Formula	Symmetry	System	Functional	Calculated band gap Eg [eV]	measured
BaSrScTaO₆	F4̄3m, no. 216	-	PBE	3.1	-
α-NaAlO2	R-3m	(11-20) surface, 7.2 Å film	optB86b-vdW	2.7	-
TiTaSi₂	P6̄m2, no. 187	(010) surface, t_film = 8.7 Å	PBEsol	0.0	-
TiGeSi	Fdd2, no. 43	(100) surface, t_film = 6.1 Å	r2SCAN	0.0	-
matlockite-type BaFCl	-	(100) surface, t_film = 6.6 Å	HSE06@PBE	6.0	-
GeSi₃C₄	R3m, no. 160	-	LAK	2.0	-
SiO₂	C222₁, no. 20	(110) surface, t_film = 4.3 Å	HSE06@PBE	7.5	bulk SiO2 (phase not stated): band gap 9.0 eV (300 K)
BiSbTe₃	R3m, no. 160	nanosheet, 2 layers thick	LDA	0.4	-
MgZnTe2	P-4m2	-	PBE0	3.0	-
chalcopyrite CuGaSe2	I-42d	(110) surface, 6.0 Å film	HSE06	1.7	bulk CuGaSe2 (I-42d): band gap 1.6 eV
Sr₂HfZrO₆	I4/m, no. 87	-	HSE06@PBE	5.7	-
Mo3SeS5	Cm	sheet, 2 layers	HSE06@PBE	1.7	-